DFT results

Crystal	Symmetry	Case	Functional	Remark	Result
BaRhIn2	Cmcm	(001) surface, 16.0 Å film	PET-OMAD-S (machine-learned potential)	-	surface energy 0.84 J/m²
Ru₆Al₅P(001) surface	#71	film thickness 12.5 Å	HSE06	-	calculated band gap 0.00 eV
Ba2GeO2S2	P21/m	-	HSE06	-	calculated smallest direct gap 4.101 eV
Zr₂MoCu	#225	neutral missing Mo atom, 32 atoms per supercell	r²SCAN	-	density of states within about 0.4 eV of the Fermi level 0.745 states/eV per atom
ordered In₀.₅Ga₀.₅Bi	#122	-	BEEF-vdW	-	density of states within about 0.2 eV of the Fermi level 0.092 states/eV per atom
Ni2Se3S	C2/m	sheet, 2 layers	rVV10	-	work function 5.28 eV
Sn₅Te₆	#12	Sb dopant on a Sn site (site 1 of 3), sublattice concentration 1/15	rVV10	-	density of states within about 0.4 eV of the Fermi level 0.498 states/eV per atom
Cu₃AgNb₄O₁₂	#1	-	r2SCANh	doubtful: it includes the strain energy of another functional's geometry	energy of mixing from CuNbO3 and AgNbO3 in the P21/c structure 18.03 meV/atom
MgAg₂SnSe₄	#121	-	HSE06	-	calculated gap between filled and empty levels 1.112 eV
V₃B₂(101) surface	#127	film thickness 6.6 Å	PET-MAD-S 1.6 (machine-learned potential)	-	surface energy 4.12 J/m²
CrNbCN	#160	neutral antisite Cr on the Nb sublattice, pure-element reservoirs, 28-atom supercell	r²SCAN	-	formation energy 1.36 eV
La₂YRhPd₂Sn₃(010) surface	#38	film thickness 13.1 Å	PBEsol	-	work function 2.78 eV
γ-brass Cu₉Al₄	-	neutral missing Cu atom (site 4 of 6), 52-atom supercell, Al-rich conditions	PBEsol	doubtful	formation energy 0.51 eV
AgCuHgGeSe4	I-4	neutral Cu vacancy, 32-atom cell	SG4	-	calculated gap between filled and empty levels 0.000 eV
GaAlNP	Pmn21	neutral Al interstitial, 32-atom cell	HSE06	-	calculated widest gap near the Fermi level 0.884 eV; calculated gap between filled and empty levels 0.000 eV
Mg₂AuIn	#123	neutral B interstitial, pure-element reservoirs, 32-atom supercell	r2SCAN+D3(BJ)+SOC	doubtful: it includes the strain energy of another functional's geometry	formation energy 2.11 eV